According to r2SCAN, the complex formed by an O-site vacancy and Y at the La position (V_O–Y_La) in A-type lanthanum oxide (defect charge -2, at the O position coordinated by 6 lanthanum atoms at 2.73 Å) (remark: such values missed their lab check, which had only other elements) has an initial-state La 3d core-level binding energy shift relative to the pristine crystal for an atom 3.0 Å from the defect center of -0.31 eV, an initial-state La 3d ΔBE referenced to the defect-free host (1 atom, distance to defect center 3.1 Å, algebraic minimum over 2 nonequivalent sites at that distance) of -0.48 eV, an initial-state La 3d core-level binding energy shift relative to the pristine crystal for an atom 3.1 Å from the defect center (higher value of 2 inequivalent site types at that distance) of -0.28 eV, an initial-state La 3d core-level binding energy shift relative to the pristine crystal for an atom 3.2 Å from the defect center of -0.33 eV, an initial-state La 3d core-level binding energy shift relative to the pristine crystal for an atom 4.2 Å from the defect center of -0.30 eV and an initial-state La 3d ΔBE referenced to the defect-free host (1 atom, distance to defect center 4.3 Å, algebraic minimum over 2 nonequivalent sites at that distance) of -0.39 eV.